Formula & Symmetry & System & Method & Remark & Result & expt. \\
\hline
HfFeCo4 & F-43m & neutral Fe-on-Hf antisite, 24-atom cell, from the pure elements & r2SCAN+rVV10 & - & formation energy 1.6 eV & - \\
UAu2Sn & R-3m & Cu substituting for Au, 1 in 16 & DFT-PBEsol & - & D(E) averaged from about 0.4 eV below to about 0.4 eV above E$_{F}$ 1.684 states/eV per atom; spin polarization near E$_{F}$ 0.14 %; total spin moment per cell 0.112 μB; max. atomic spin moment m$_{s}$ 2.119 μB & - \\
RuRh$_{2}$NiAl$_{4}$ & P4mm & - & DFT (LDA) & - & D(E) averaged from about 0.2 eV below to about 0.2 eV above E$_{F}$ 0.275 states/eV per atom & - \\
Sc$_{2}$Cu$_{4}$Ga$_{3}$Al & P$\bar{4}$m2 & Zn dopant on a Cu site (site 1 of 3), on 1 of 16 sublattice sites & DFT-PBEsol & - & substitutional energy -0.1 eV & - \\
ScPt2Zn & P4/mmm & (110) surface, 7.0 Å film & vdW-DF & - & surface formation energy 1.2 J/m² & - \\
Hf$_{2}$Nb$_{2}$In & I4/mmm & - & HISS & - & D(E) averaged from about 0.4 eV below to about 0.4 eV above E$_{F}$ 0.692 states/eV per atom & - \\
NaMg$_{2}$AlS$_{4}$ & I$\bar{4}$2m & - & HISS & - & calculated energy band gap 5.0 eV & - \\
Cd$_{4}$HgS$_{4}$Se (010) surface & Cm & 6.2 Å slab & DFT-HSE06 & - & surface formation energy 0.4 J/m² & - \\
Ga8TaTe7 & P-3m1 & far pair & r2SCAN+D3(BJ) & - & D(E) averaged from about 0.4 eV below to about 0.4 eV above E$_{F}$ 0.219 states/eV per atom; E(pair) − E(isolated defects) -3.432 eV & - \\
CsTiSeS$_{2}$ (100) surface & P$\bar{1}$ & 21.5 Å slab & DFT-HSE06 & - & surface formation energy 0.2 J/m² & - \\
Pt5Ni & Cmmm & (010) surface, 17.4 Å film & DFT-r2SCAN & - & total magnetic moment per atom 0.3 Bohr magnetons per atom & - \\
Na$_{2}$AcSbTe$_{4}$ & P2/m & Se dopant on a Te site (next to 1 Ac, 3 Na and 2 Sb), on 1 of 16 sublattice sites & DFT-PBEsol & - & substitutional energy -0.3 eV & - \\
InSn$_{3}$ & I4/mmm & Ag dopant on an In site, on 1 of 9 sublattice sites & DFT-r2SCAN & - & a 4.657 Å; c 9.925 Å; ⟨d⟩ from the doped site to its 12 NNs 3.255 Å; ΔV$_{atom}$/V$_{atom}$ -0.966 % & - \\
Al5InGa6O18 & P1 & - & DFT-r2SCAN & doubtful & hole conductivity effective mass (directional harmonic mean) 4.648 mₑ & - \\
WReSe$_{4}$ & Pmmn & - & optB86b-vdW & doubtful: it includes the strain energy of another functional's geometry & formation enthalpy -0.3 eV/atom & - \\
Ti2Rh4Ni2B & I4/mmm & (101) surface, 8.8 Å film & DFT-HSE06 & - & electron work function 5.2 eV & - \\
TaTi7Si7Ge & Pm & - & optB88-vdW & - & D(E) averaged from about 0.4 eV below to about 0.4 eV above E$_{F}$ 0.584 states/eV per atom & - \\
Hf$_{2}$NiCu$_{3}$Al$_{2}$ (11$\bar{2}$0) surface & P3m1 & 4.1 Å slab & DFT-r2SCAN & - & electron work function 4.3 eV & - \\
SrIr$_{2}$As$_{2}$ (100) surface & I4/mmm & 4.0 Å slab & DFT (LDA) & doubtful: it includes the strain energy of another functional's geometry & surface formation energy 1.3 J/m² & - \\
Ba$_{2}$Au$_{4}$AgZn$_{3}$ & C222 & - & DFT-PBEsol & - & D(E) averaged from about 0.4 eV below to about 0.4 eV above E$_{F}$ 0.413 states/eV per atom & - \\
LaTaN$_{2}$O (110) surface & Pmc2$_{1}$ & 9.9 Å slab & DFT-HSE06 & - & calculated energy band gap 2.9 eV & bulk LaTaN2O (perovskite): optical gap 2.0 eV (powder, 298 K, diffuse reflectance onset) \\
In$_{5}$Cl$_{3}$I$_{2}$ (010) surface & C2/m & 7.2 Å slab & EV93 & doubtful: the cell's symmetry or starting geometry may have kept it from a lower structure & ionization potential 4.8 eV & - \\
wurtzite CdSe & P6$_{3}$mc & - & DFT-HSE06 & - & calculated widest gap in the density of states around E$_{F}$ 1.573 eV; calculated energy gap between occupied and unoccupied states 1.573 eV & band gap 1.75 eV (hexagonal) \\
SrCrNiP$_{2}$ & I$\bar{4}$m2 & neutral interstitial C, periodic cell with 25 atoms & DFT-PBEsol & - & largest displacement of a host atom 0.030 Å & - \\